{"formula": "W5Co", "sg": "Cmmm", "xc": "LDA", "density of electronic states g(E) within roughly 0.2 eV on either side of the Fermi level [states/eV per atom]": 0.931, "spin polarisation near the Fermi level [%]": -33.21, "highest spin magnetic moment among all atomic sites [μ_B]": 1.167}
{"formula": "PdTl6", "sg": "P4/mmm", "case": "constrained to the PdIn6 lattice", "xc": "LDA+SOC", "density of electronic states g(E) within roughly 0.2 eV on either side of the Fermi level [states/eV per atom]": 0.457}